Formula & Space group & Case & Functional & Remark & Result \\
\hline
Al & Fm$\bar{3}$m & Bi replacing Al at the peak of the γ-surface path for a 1/6[11$\bar{2}$] displacement on (111) & r²SCAN & - & distance from Bi to its nearest atom (on the site nearest the fault plane) 2.934 Å; distance from Bi to its nearest atom (far from the fault) 2.942 Å; relaxation volume (far from the fault) 18.9 Å³ \\
tantalum metal (Ta) & Im3̄m, no. 229 & Bi_Ta at the 1/2⟨111⟩ screw dislocation, Burgers vector 1/2⟨111⟩, line along ⟨111⟩, one defect per 8.5 Å of line & GGA-PBEsol & - & distance from Bi to its nearest atom (in the bulk) 2.9 Å; Löwdin charge of Bi (in the bulk) 0.00 e \\
an extra Bi atom in hydrogenated amorphous silicon carbonitride (SiCN:H) with 39% H & - & charge -1, mean over cells' lowest sites & r²SCAN & this method missed its lab check; the glass is a bond-switching model & distance from Bi to its nearest atom 2.31 Å \\
Bi_i in amorphous Si₃N₄ & - & charge +1, mean over cells' lowest sites & r²SCAN & this method missed its lab check; a learned potential made the glass; the guest binds to a flaw of the glass in some cells & distance from Bi to its nearest atom 2.29 Å \\
tungsten (W) & Im3̄m, no. 229 & W-site Bi impurity at the mixed dislocation (b = 1/2⟨111⟩, character angle 71°), Burgers vector 1/2⟨111⟩, line along ⟨111⟩, glide plane (110), one defect per 8.2 Å of line & GGA-PBEsol & - & distance from Bi to its nearest atom (at the core) 2.76 Å; Löwdin charge of Bi (at the core) 0.00 e; distance of its best site from the core's centre 2.3 Å; excess Voronoi volume of its best site in the clean core 13.0 % \\
molybdenum (Mo) & Im3̄m, no. 229 & substitutional Bi on the Mo site at the 1/2⟨111⟩ edge dislocation, Burgers vector 1/2⟨111⟩, line along ⟨112⟩, glide plane (110), one defect per 7.7 Å of line & GGA-PBEsol & - & distance from Bi to its nearest atom (at the core) 2.78 Å; Löwdin charge of Bi (at the core) -0.08 e; distance of its best site from the core's centre 1.8 Å; excess Voronoi volume of its best site in the clean core 15.5 % \\